Computed values

We ran the study of adsorption in BEEF-vdW (on RPBE's structures) on a (001)-oriented surface of Ti2Ni3Cu3 (Pmm2) (slab: large) and found that its BEEF-vdW ensemble spread of the Cl* binding energy is 0.13 eV, its standard deviation σ_BEEF of the binding energy of adsorbed OH is 0.21 eV and its BEEF-vdW error estimate for the adsorption energy of Cl relative to that of OH is 0.16 eV.
When a (131)-oriented surface of Mg2ZrIn3 (Cmmm) is calculated with the study of adsorption in BEEF-vdW (on RPBE's structures), the BEEF-vdW ensemble spread of the Cl* binding energy is 0.26 eV.
We ran the study of adsorption in BEEF-vdW (on RPBE's structures) on a (010)-oriented surface of Sr3Al3Si2 (Cmcm) and found that its BEEF-vdW ensemble spread of the Cl* binding energy is 0.30 eV.
When a (100)-oriented surface of Mg4Rh3Zn (I4/mmm) (slab: large) is calculated with the study of adsorption in BEEF-vdW (on RPBE's structures), the BEEF-vdW ensemble spread of the Cl* binding energy is 0.15 eV, the standard deviation σ_BEEF of the binding energy of adsorbed OH is 0.33 eV and the BEEF-vdW error estimate for the adsorption energy of Cl relative to that of OH is 0.21 eV.